First-principles data

We ran DFT (r2SCAN) on a Ga atom (neighbours O at 1.82, 1.84, 1.89 and 1.90 Å; nearest metal Ga at 3.06 Å; 2.35 Å from the defect) at interstitial H (charge +1; as a hydroxyl; nearest metals Ga at 2.4 Å, Ga at 2.5 Å, Ga at 2.7 Å, Ga at 3.1 Å and Ga at 3.4 Å) in amorphous Ga-Zn-O with Ga:Zn = 5:1 (remark: such values missed their lab check; a learned potential made the glass; includes a lasting rearrangement of the glass) and found that its ⁷¹Ga QCC (C_Q) is 16.4 MHz and its asymmetry parameter η of the electric field gradient tensor is 0.77.

When a Ga atom (bonded to 5 O; 3.91 Å from the defect) at an O vacancy (charge +2; the missing O was bonded to 3 In and 1 Ga; nearest metals In at 2.3 Å, In at 2.3 Å, Ga at 2.5 Å, In at 2.9 Å and Ga at 3.6 Å) in amorphous In-Ga oxide (In:Ga = 1:2) is calculated with LAK on r2SCAN geometries (remark: such values missed their lab check; a learned potential made the glass; includes a lasting rearrangement of the glass), the ⁷¹Ga QCC (C_Q) is -21.5 MHz.

We ran DFT (r2SCAN) on a Ga atom (bonded to 4 O; 2.66 Å from the defect) at interstitial H (charge -1; as H on metal; nearest metals Ga at 1.6 Å, Ga at 2.0 Å, Ga at 2.7 Å, Ga at 2.9 Å and Ga at 2.9 Å) in am-Ga2O3 (remark: such values missed their lab check; a learned potential made the glass; usually not the lowest form at this charge) and found that its ⁷¹Ga QCC (C_Q) is 20.9 MHz and its asymmetry parameter η of the electric field gradient tensor is 0.49.

When a Ga atom (bonded to 4 O; 3.84 Å from the defect) at interstitial H (charge +1; as a hydroxyl; nearest metals Ga at 2.4 Å, In at 2.6 Å, Ga at 2.7 Å, Ga at 2.9 Å and Ga at 3.0 Å) in amorphous In-Ga-O with In:Ga = 1:5 is calculated with DFT (r2SCAN) (remark: such values missed their lab check; a learned potential made the glass), the ⁷¹Ga QCC (C_Q) is 11.4 MHz and the asymmetry parameter η of the electric field gradient tensor is 0.12.

We ran HSE06 on r2SCAN geometries on a Ga atom (bonded to 6 O; 3.74 Å from the defect) at an O vacancy (charge +2; the missing O was bonded to 1 In, 2 Ga and 1 Zn; nearest metals In at 2.4 Å, Ga at 2.5 Å, Zn at 2.7 Å, Ga at 2.8 Å and Zn at 3.2 Å) in a-InGaZnO (In:Ga:Zn = 1:4:1) (remark: such values missed their lab check; a learned potential made the glass; includes a lasting rearrangement of the glass) and found that its ⁷¹Ga QCC (C_Q) is -17.4 MHz.

When a Ga atom (bonded to 4 O; to 5 O without the defect; 2.56 Å from the defect) at an O vacancy (charge +2; the missing O was bonded to 3 In and 1 Ga; nearest metals In at 2.4 Å, In at 2.4 Å, In at 2.5 Å, Ga at 2.6 Å and Ga at 2.6 Å) in a-InGaZnO (In:Ga:Zn = 2:3:1) is calculated with HSE06 on r2SCAN geometries (remark: such values missed their lab check; a learned potential made the glass; includes a lasting rearrangement of the glass), the ⁷¹Ga QCC (C_Q) is 10.9 MHz.

When a Ga atom (bonded to 5 O; 3.45 Å from the defect) at an O vacancy (charge +2; the missing O was bonded to 2 In and 1 Ga; nearest metals In at 2.0 Å, In at 2.1 Å, Ga at 2.4 Å, In at 2.9 Å and Ga at 3.4 Å) in amorphous In-Ga-O with In:Ga = 2:1 is calculated with LAK on r2SCAN geometries (remark: such values missed their lab check; a learned potential made the glass; includes a lasting rearrangement of the glass), the ⁷¹Ga QCC (C_Q) is -9.7 MHz.

When a Ga atom (bonded to 4 O; 3.16 Å from the defect) at interstitial H (charge -1; as H on metal; nearest metals Zn at 1.6 Å, Zn at 1.7 Å, Zn at 2.9 Å, Zn at 3.1 Å and Ga at 3.2 Å) in amorphous Ga-Zn-O with Ga:Zn = 1:2 is calculated with DFT (r2SCAN) (remark: such values missed their lab check; a learned potential made the glass; usually not the lowest form at this charge), the ⁷¹Ga QCC (C_Q) is 17.4 MHz and the asymmetry parameter η of the electric field gradient tensor is 0.28.